First-principles data

Compound & Space group & Case & Functional & Remark & Result \\
\hline
NiSi(010) (clean surface, Pnma indexing, b = shortest axis) & - & C atom (in C2H6Pt; bonded to 3 H and Pt) of reacted Pt(MeCp)Me3 (split into C2H6Pt (on Ni and Si), C6H7 (on Ni and Si) and CH3 (on Si)), coverage 0.89 per nm² & RPBE ΔSCF on r²SCAN+rVV10 geometries & not checked against measurements; the thin slab distorts; the surface is metastable, as it has a lower form; other products may be lower & C 1s XPS chemical shift vs. C bonded to 3 H and Pt in gas-phase (MeCp)PtMe3 (adsorbate-free surface work function added) -1.24 eV \\
8-formula-unit perovskite BaTiO$_3$ supercell with 1 K for Ba and 1 Ta for Ti & - & one quasi-random cell, stress-free, space group Cm & HSE06 on r²SCAN+rVV10 geometries & not checked against measurements & theoretical band gap E$_g$ 3.73 eV \\
SiH$_3$CH$_3$* scission to SiH$_2$CH$_3$* + H* on Si-terminated PtSi (011) (axis convention b < a < c) precovered by 5.1 F nm⁻² & - & 1.58 nm² cell & optB88-vdW//rev-vdW-DF2 & the same calculation in rev-vdW-DF2 missed its lab check on clean surfaces' barriers & transition-state energy relative to the separately adsorbed products 0.36 eV \\
amorphous InGaZnO_x (In/Ga/Zn molar ratio 1/4/1) & - & In atom (bonded to 6 O; 3.91 Å from the defect) at an O vacancy holding two H (charge 0; as two H on metals; the missing O was bonded to 2 Ga and 1 Zn; nearest metals Ga at 1.8 Å, Ga at 2.4 Å, Zn at 2.6 Å, Ga at 3.0 Å and Ga at 3.6 Å) & r2SCAN meta-GGA & such values missed their lab check, which had only other elements; a learned potential made the glass; includes a lasting rearrangement of the glass & ¹¹⁵In NQCC (C_Q) 220 MHz; EFG asymmetry parameter η 0.77 \\
amorphous InGaZnO_x (In/Ga/Zn molar ratio 1/1/4) & - & Zn atom (bonded to 4 O; 2.55 Å from the defect) at interstitial H (charge -1; as H on metal; nearest metals Zn at 1.8 Å, Ga at 1.8 Å, Zn at 2.2 Å, Zn at 2.5 Å and Zn at 2.7 Å) & r2SCAN meta-GGA & not checked against measurements; a learned potential made the glass; usually not the lowest form at this charge; without the cell's charged background, about 0.2 eV higher per unit of positive charge; with the core hole its sign may differ & initial-state chemical shift of the Zn 1s binding energy from its mean in the defect-free film 0.32 eV; initial-state Zn 1s core-level shift (CLS) from the same atom's binding energy in the pristine structure 0.22 eV \\
3C-SiC:Tl (F-43m, 1.56% of Si sites, [Tl] = 7.6×10²⁰ cm⁻³) & - & periodic array of neutral dopants, at the undoped r2SCAN lattice, no spin-orbit coupling & LAK on r²SCAN geometries & not checked against measurements & energy shift of the bottom of the conduction band on doping, with the cores of the host atoms lined up 0.067 eV; band-unfolding weight of the CBM state 97 %; Tl character of the CBM 1.4 %; conduction band edge spin splitting (minority minus majority) 0.001 eV \\
added hydrogen atom in amorphous Ru$_{80}$P$_{20}$ & - & in one cell, at the most stable site, with nearby atoms Ru 1.87, Ru 1.89, Ru 1.97, Ru 2.04, Ru 2.05 Å away, without zero-point energy & PBEsol on rescaled r²SCAN geometries & the same calculation in r2SCAN missed its lab check on diffusion barriers; a learned potential made the glass & solution energy per atom at the energetically most favourable site, relative to H$_2$(g) -0.15 eV \\
Rh(acac)(CO)$_2$ on the H-precovered Rh(211) slab, 11.2 H nm⁻² & - & 1.78 nm² cell, acac: acetylacetonate & rev-vdW-DF2 & - & shortest bond from adsorbate Rh to surface Rh 2.70 angstrom; minimum bond length from adsorbed-species carbon to surface rhodium 1.97 angstrom; minimum bond length from adsorbed-species oxygen to surface rhodium 2.01 angstrom; d$_{max}$(C-C) within the adsorbate 1.51 angstrom; d(Rh–O) in the adsorbate 2.15 angstrom; longest C-O bond length in the adsorbate 1.31 angstrom \\
clean cation-polar (A) GaAs(111)-2×2 surface & - & reaction Zn(CH3)2(g) → ZnCH3* + CH3* (dissociative adsorption; ZnCH3 goes to the As atom and CH3 to the Ga atom) at two bonded surface atoms (bare Ga and bare As), 1.66 nm² cell & rev-vdW-DF2//r²SCAN+rVV10 & r2SCAN+rVV10 missed its lab check on barriers; a lower path may exist & transition-state energy relative to the adsorbed state 0.29 eV; E$_{TS}$ relative to separated reactants -0.05 eV; reverse activation barrier E$_a$(rev) 1.15 eV; maximum uphill energy along the reaction pathway, from any state to any later one 0.29 eV \\
N$_2$H$_4$* → NH$_2$NH* + H* on Ru(10$\bar{1}$5) precovered with 8.9 NH/nm² & - & 1.35 nm² cell & optB88-vdW//rev-vdW-DF2 & not checked against measurements & reaction energy at infinite separation of the adsorbed species 0.01 eV \\
TiAl3 & I4/mmm & Re on Al's site, the lowest of the inequivalent sites, rich limits set by the pure elements or spontaneous vacancies, ignoring other compounds & RPBE on r²SCAN geometries & not checked against measurements & dissolution energy of Re from bulk Re (Ti-rich) 0.38 eV; dissolution energy of Re from bulk Re (Al-rich) 0.90 eV \\
monoclinic hafnium oxide & - & S-S pair (SO–SO), charge -1, spin 1/2, on the O site with 3 Hf at a mean 2.08 Å and the O site with 3 Hf at a mean 2.08 Å, about C1 symmetry, nucleus: S with 4 Hf at 2.43 to 2.89 Å and 4 O at 2.65 to 2.74 Å, part of the defect, 2.45 Å from the atom with the most spin & PBEsol on HSE06 geometries & - & Voronoi spin population of the atom 0.008 electrons \\
crystalline InGaZnO$_4$ (R3m) at a substitutional Re doping level of 1.4×10²¹/cm³ (Zn-site fraction 11.1%) & - & crystal with Ga and Zn in separate layers, periodic array of neutral dopants, at the undoped r2SCAN lattice, site symmetry 1, no spin-orbit coupling & TASK on r²SCAN geometries & not checked against measurements; another form is close in energy, and other methods may prefer it & band centre of the majority-spin Re d states in the conduction band above the VBM 5.20 eV; bottom of the majority-spin Re d level in the conduction band, above the valence band edge 5.06 eV; majority-spin Re d band top in the conduction band, referenced to the valence band maximum 5.35 eV; occupation of the Re d level in the conduction band in the majority-spin channel 0.0 %; localization on Re of the majority-spin Re d level in the CB 49 % \\
α-PdCl2(110) & - & reaction PdH* + Cl* → Pd vacancy + PdHCl(g) at a top Pd atom (originally bonded to 4 Cl), 1.55 nm² cell & RPBE//r²SCAN+rVV10 & not checked against measurements & energy change on desorption of the etch product 2.12 eV \\
reaction MoO2(acac)2* → MoO(acac)2* + O* on Mo(110) precovered with 9.1 O per nm² & - & 1.75 nm² cell, acac: acetylacetonate & r²SCAN+rVV10//rev-vdW-DF2 & the same calculation in rev-vdW-DF2 missed its lab check on clean surfaces' barriers; the saddle is mainly another motion than the bond's breaking; it binds differently on the clean surface & TS energy shift, covered minus clean surface, gas-referenced 1.16 eV \\
clean alpha-Al$_2$O$_3$ (1$\bar{1}$02) & - & etch step *Al + *OH + HCl(g) → *Al-Cl + H2O(g) (HCl turning OH into H2O; once the site has reacted with 1 HCl), 1.22 nm² cell & rev-vdW-DF2//r²SCAN+rVV10 & not checked against measurements; includes a rearrangement after desorption & desorption energy E$_{des}$ of the volatile product 1.24 eV \\
amorphous SiO$_2$ slab bearing 4.1 OH per square nanometer of surface & - & band of the Si-O stretch of OH bonded to Si (2 modes per cell) at the reacting site after the step O-H* + Si(nPr)(OMe)3 → O-Si(nPr)(OMe)2* + MeOH, 1.5 nm² cell & r²SCAN+rVV10 & one small patch, and a learned potential made the glass; the product may have lower forms; less sure, as it couples to atoms that were held & proportion of the band due to the named motion 73 % \\
Si(100)-(2×1) slab with one OH at the same end of every dimer in a row and one H at the opposite end & - & C atom (in a molecule with no bond to the surface; bonded to H, O and C) of intact adsorbed benzaldehyde, coverage 0.85 per nm² & HSE06 ΔSCF on r²SCAN+rVV10 geometries & not checked against measurements; the surface is metastable, as it has a lower form; at best metastable, as a reacted form is lower; less sure, as electrons probably drifted into a level that the hole pulls down; a charge-transfer final state, so the main line may lie higher & core-level C 1s binding-energy shift (relative to C bonded to H, O and C in gaseous benzaldehyde) -1.56 eV \\
the reaction Mo(CH3NCH2)* → Mo* + CH3NCH2* on Si-terminated Mo5Si3(110) & - & - & harmonic transition-state theory on rev-vdW-DF2 & this method missed its lab check on barriers & log10 k$_f$(200 °C) in s⁻¹ -2.9; log10 k$_f$(300 °C) in s⁻¹ -0.1; log10 k$_f$(400 °C) in s⁻¹ 1.8; base-10 logarithm of the per-site reverse rate constant in s⁻¹ at 300 °C and unit coverages 0.5 \\
2H-phase MoS$_2$ (P63/mmc) with 4.17% Re-for-Mo substitution (dopant concentration 7.7×10²⁰ cm⁻³) & - & bulk layered crystal, periodic array of neutral dopants, at the undoped r2SCAN+rVV10 lattice, no spin-orbit coupling & HSE06 on r²SCAN+rVV10 geometries & this method missed its lab check & optical effective mass along the c axis (undoped host, rigid bands, same electron concentration) 1.37 m_e; conductivity effective mass perpendicular to c (pristine host, rigid-band model, same electron density) 0.522 m_e \\
a-InGaO (In:Ga = 1:1) & - & In atom (neighbours O at 2.11, 2.13, 2.13, 2.18, 2.31 and 2.35 Å; nearest metal Ga at 3.09 Å), defect-free, quenched sample 6 & r²SCAN ΔSCF & not checked against measurements; a learned potential made the glass & In 3d core-level binding energy shift relative to the In average in the defect-free film -0.32 eV \\
Sn on Ga's site with added H near the interface of amorphous Al2O3 on β-Ga2O3(-201) & - & 7.0 Å into the β-Ga2O3 from interface 1 & r2SCAN meta-GGA & one site in one model; its depth differs with its charge; not checked against measurements & binding energy (positive if bound) relative to a free H atom (Fermi level at the VBM of β-Ga2O3) 3.99 eV; binding energy (positive if bound) relative to a free H atom (Fermi level at mid-gap of β-Ga2O3) 2.48 eV; binding energy (positive if bound) relative to a free H atom (Fermi level at the CBM of β-Ga2O3) 0.97 eV \\
C-type scandium oxide & - & Sn-vacancy pair (SnSc–VSc), in the lowest form on its migration path & r2SCAN meta-GGA & a rival form or path lies close; not checked against measurements & algebraically smallest eigenvalue of P$_{ij}$, the elastic dipole tensor, in the -2 charge state with E$_F$ at the valence-band edge (positive if the crystal expands) 5.9 eV; elastic dipole P$_{mid}$ (intermediate eigenvalue, positive for outward expansion of the crystal), charge -2, E$_F$ = VBM 6.3 eV; elastic dipole tensor, max. principal value (q = -2, E$_F$ at VBM, > 0 for expansion) 14.5 eV \\
Al(NMe2)3 adsorbed on bare monoclinic ZrO2(-111) & - & coverage 0.75 per nm², intact & r²SCAN+rVV10 & - & net QTAIM charge of the adsorbate 0.20 e; vacuum level shift upon adsorption -0.33 eV \\
HfO$_2$ on (001)-oriented Ge & - & Ge dangling bond (backed by two Ge and one O) with P in place of the Ge (charge 0; 0.3 Å into the Ge from the interface; nearest its centre are P at 0.0 Å, O at 1.7 Å and Ge at 2.4 Å) in a stack & PBEsol on HSE06 geometries & atoms' shifts narrowly missed their lab check; one small model of the interface; includes a wider rearrangement of the stack & defect-induced initial-state Ge 2p binding-energy shift averaged over 2 atoms 4.2 Å from the defect center -0.02 eV; initial-state O 1s BE with the defect minus that without it, for one atom 4.2 Å from the defect center 0.03 eV \\
borophosphosilicate glass with three B and two P to 14 Si (modelled as Si28B6P4O75) & - & reaction Si-O + HBr → Si-Br + H-O of one molecule with one Si-O bond, at one 1.6 Å bond picked for a low product, with the attacked Si bonded to 4 O, and the leaving O to 1 B and 1 Si at an angle of 140° to the bond & rev-vdW-DF2 on r²SCAN+rVV10 geometries & not checked against measurements; the glass is a bond-switching model & E(pre-reaction complex) − E(empty glass) − E(free molecule) -0.24 eV \\
amorphous InGaZnO_x (In/Ga/Zn molar ratio 3/1/1) & - & O atom (bonded to 2 In and 1 Ga; to 1 In and 2 Ga without the defect; 2.44 Å from the defect) at interstitial H (charge +1; as a hydroxyl; nearest metals Zn at 2.3 Å, Zn at 2.5 Å, In at 2.6 Å, In at 2.8 Å and In at 2.8 Å) & HSE06 on r²SCAN geometries & such values missed their lab check; a learned potential made the glass; includes a lasting rearrangement of the glass & ¹⁷O quadrupole coupling constant (C_Q) 5.87 MHz \\
rutile germanium dioxide & P4$_2$/mnm, #136 & Ge-site Sc (ScGe), charge -1, atom: O with 2 Ge at 1.84 Å and 1 Sc at 2.03 Å, 2.0 Å from the defect & r²SCAN ΔSCF & such values missed their lab check & O 1s binding energy shift with respect to the pristine bulk -0.99 eV; O 1s initial-state CLS vs. defect-free bulk -1.11 eV; screening contribution to the O 1s binding-energy shift with respect to the pristine crystal 0.12 eV \\
reaction CpH* → (Cp)* + H* on Si-terminated HfSi(210) (axes b < c < a) & - & - & harmonic transition-state theory on RPBE//rev-vdW-DF2 & the saddle is mainly another motion than the bond's breaking & log10 k$_f$(200 °C) in s⁻¹ 11.0; log10 k$_f$(300 °C) in s⁻¹ 11.4; log10 k$_f$(400 °C) in s⁻¹ 11.7; base-10 logarithm of the per-site reverse rate constant in s⁻¹ at 300 °C and unit coverages 3.5; log₁₀ of the surface reaction probability per collision from the gas phase at 300 °C -7.5 \\
β-Si$_3$N$_4$(0001) slab covered with 6.0 F/nm² and 6.0 NH/nm² & - & etch step (*N)2SiF2 + H2O(g) → (*N)SiF2(OH) + *NH (H2O breaking the Si-N back bond; once the site has reacted with 1 HF; the site also has a dative bond to *NH2), 1.50 nm² cell & HSE06-D3(BJ)//r²SCAN+rVV10 & not checked against measurements; other bonds change too & relative energy of the product (separated reactants = 0) -1.06 eV; product energy relative to the separated reactants at the best site found -1.23 eV \\
gas-phase dissociative ionization e⁻ + IrH(chd) → Ir(chd)⁺ + H + 2 e⁻ & - & chd: 1,3-cyclohexadiene & CCSD(T)//ωB97X-D3(BJ) & not checked against measurements; some of this molecule's thresholds have a large triples correction & reaction threshold energy from thermochemistry at 0 K 9.84 eV \\
adsorbed SF$_6$ on bare Cu(100) & - & coverage 0.99 per nm², intact & r²SCAN+rVV10 & at best metastable, as a reacted form is lower in r2SCAN+rVV10 & shortest nonbonded F···Cu distance between adsorbate F and surface Cu 2.99 angstrom; largest change in S-F bond length on adsorption 0.007 angstrom \\